[DFT-PBEsol] tetragonal copper gallium sulfide (CuGaS2) (P4/mmm), lattice fixed to that of CuGaSe2: DOS within ~0.2 eV of E_F = 0.461 states/eV per atom, mean Fermi speed = 6.285 10⁵ m/s
[WC] orthorhombic TiZr2NbSi4 (Pmmm), (001) plane strained biaxially by +2.4%: DOS within ~0.2 eV of E_F = 0.534 states/eV per atom